Calculated properties

Task: estimate the DFT-HSE06 result for a 2D sheet of ScBCO (on the lattice of GaBCO) (remark: doubtful).
Answer: E_vac − E_VBM 5.11 eV

Q: What does HSEsol give for a 2D sheet of BiSbSeTe2 (+1% biaxial strain in its plane)?
A: The E_vac − E_VBM is 5.68 eV.

Task: estimate the WC result for a 2D sheet of TiSSe (on the lattice of SnSSe).
Answer: E_vac − E_VBM 6.13 eV

Q: What does DFT-r2SCAN give for a sheet of CdSn3O4 (remark: doubtful)?
A: The E_vac − E_VBM is 5.48 eV.